Computed values

Crystal & Space group & System & experiment & Theory & Remark & Result \\
\hline
NaCuZrTe$_3$(100) slab & No. 62 & 22.1-Å-thick slab & - & HISS & - & theoretical band gap 0.76 eV \\
Mg$_4$RhCu$_3$ & No. 123 & Fe$_{Rh}$, 1 out of 4 & - & PBEsol & - & electronic density of states near the Fermi level (within about 0.4 eV) 0.439 states/eV per atom; DOS spin polarization near E$_F$ -14.18 %; total spin magnetic moment of the cell 2.389 μB; maximum local spin moment 2.327 μB \\
Ba8RhAu4 & R-3m & neutral Rh-on-Au antisite (site 1 of 2), 26-atom cell & - & r2SCAN+D3(BJ)-ATM & - & electronic density of states near the Fermi level (within about 0.4 eV) 0.733 states/eV per atom \\
Ca$_2$Au$_4$Ga$_3$Sn & No. 115 & Sn$_{Ga}^{0}$ (4-fold site), 30 atoms per supercell & - & EV93 & - & electronic density of states near the Fermi level (within about 0.4 eV) 0.397 states/eV per atom \\
InGa$_5$PAs$_5$ & No. 8 & - & - & r2SCAN & - & electron band mass 0.05 mₑ \\
Zr$_2$AuAg(110) slab & No. 123 & 4.3-Å-thick slab & - & HSEsol+SOC & - & electronic density of states near the Fermi level (within about 0.2 eV) 0.806 states/eV per atom \\
ScTi2InC & P2/m & Mg substituting for Sc, 1 in 6 & - & r2SCAN+SOC & - & electronic density of states near the Fermi level (within about 0.4 eV) 0.628 states/eV per atom \\
CaSiN$_2$ & No. 122 & - & CaSiN2 (orthorhombic, Pbca): optical gap = 4.16 eV (approximate value, diffuse reflection spectrum) & HSE06 & - & theoretical minimum direct band gap 5.552 eV; hole effective mass (harmonic mean over directions) 1.220 mₑ \\
Ru$_3$Co$_2$Rh$_3$ & No. 25 & - & - & BEEF-vdW & doubtful: it includes the strain energy of another functional's geometry & formation energy 0.08 eV/atom \\
Li$_2$AgPSe$_4$ & No. 121 & - & - & PET-OMAD-S (machine-learned potential) & - & atomic volume 22.6 A^3/atom \\
MgCdZn2O4 & P-42m & Al substituting for Mg, 1 in 4 & - & PET-MAD-S 1.6 (machine-learned potential) & - & substitutional energy -1.24 eV \\
LiO2 & P21/c & F substituting for O (4-fold site), 1 in 32 & - & r2SCAN+D3(BJ)-ATM & doubtful: the cell isn't fully relaxed & theoretical largest energy gap near the Fermi level 0.302 eV; theoretical HOMO-LUMO gap 0.063 eV \\
CaOCl & - & V$_{Cl}^{0}$ in a sheet, 24 atoms per supercell & - & r2SCAN+D3(BJ)-ATM & doubtful & E$_{vac}$ − E$_{VBM}$ 6.89 eV \\
Ti3InAl2 & P4/mmm & (101) surface, 8.4 Å film & - & HSE06 & doubtful: it includes the strain energy of another functional's geometry & E$_{surf}$ 1.88 J m-2 \\
Zr$_2$ZnN(11$\bar{2}$0) slab & No. 166 & 6.5-Å-thick slab & - & PBEsol & - & E$_{surf}$ 2.00 J m-2 \\
LaNiGe2 & Cmcm & - & - & r2SCAN & - & formation energy -0.81 eV/atom \\
RuIrCo$_3$ & - & film with its surfaces parallel to the (010) planes, roughly 7 angstroms thick, using the ordered phase's crystallographic axes, outermost cobalt atoms replaced by rhodium & - & optPBE-vdW & - & electronic density of states near the Fermi level (within about 0.2 eV) 1.543 states/eV per atom; DOS spin polarization near E$_F$ -0.05 %; maximum local spin moment 0.973 μB \\
IrIn$_2$O$_6$ & No. 58 & V$_{In}^{0}$, 36 atoms per supercell & - & r2SCAN & - & electronic density of states near the Fermi level (within about 0.4 eV) 0.474 states/eV per atom \\
La$_5$Cu$_4$Zn(110) slab & No. 123 & 10.2-Å-thick slab & - & PBEsol & - & electronic density of states near the Fermi level (within about 0.2 eV) 1.074 states/eV per atom \\
In$_4$Ga$_2$As$_5$Sb & No. 3 & V$_{Ga}^{0}$, 24 atoms per supercell, pure elements as reference & - & r2SCAN & - & defect formation energy 3.36 eV \\
Ta$_2$Cr$_2$O$_{11}$ & No. 166 & - & - & LDA+U & doubtful & hole effective mass (harmonic mean over directions) 2.061 mₑ \\
V2GaC & P63/mmc & Ge substituting for Ga, 1 in 8 & - & HSE06 & - & substitutional energy 0.10 eV \\
Y$_5$Cu$_4$Ga(110) slab & No. 123 & 4.9-Å-thick slab & - & HSE12s & doubtful: it includes the strain energy of another functional's geometry & E$_{surf}$ 1.12 J m-2 \\
In3Ga2Al3N8 & Cmm2 & Zn substituting for Ga (site 2 of 2), 1 in 4 & - & EV93 & doubtful & total spin magnetic moment of the cell 0.327 μB; maximum local spin moment 0.093 μB \\
layered hexagonal MgMoN$_2$ & - & Zr$_{Mo}$, 1 out of 8 & - & MACE-MPA-0 (machine-learned potential) & - & substitutional energy -1.42 eV \\
Ta$_2$NbSbO$_{10}$ & No. 6 & - & - & WC & doubtful: it includes the strain energy of another functional's geometry & ΔE$_{mix}$ vs. Pmc21 TaNbO$_5$ and Pmc21 TaSbO$_5$ 55.35 meV per atom \\
Cd3ZnS2Te2 & P3m1 & neutral Cd-on-Te antisite (next to 4 Cd), 32-atom cell, from the pure elements & - & r2SCAN+rVV10 & - & defect formation energy 2.94 eV \\
YInO3 & Pnma & (100) surface, 5.8 Å film & - & r2SCAN+rVV10 & - & E$_{surf}$ 1.58 J m-2 \\
Bi$_2$S$_2$Te & No. 69 & - & - & r2SCAN & - & atomic volume 27.9 A^3/atom \\
SrCuNiF$_6$ & No. 5 & - & - & PBEsol & - & maximum local spin moment 1.719 μB \\
Sc$_5$Te$_8$ & No. 12 & V$_{Te}^{0}$ (site 2 of 3), supercell of 26 atoms, under scandium-rich conditions & - & MS1 & doubtful: it includes the strain energy of another functional's geometry & defect formation energy -1.06 eV \\
SrYLuF8 & C2 & - & - & PBEsol & - & median optical excitation energy 12.12 eV; ΔE$_{mix}$ vs. C2/m SrY$_2$F$_8$ and C2/m SrLu$_2$F$_8$ 0.355 meV per atom \\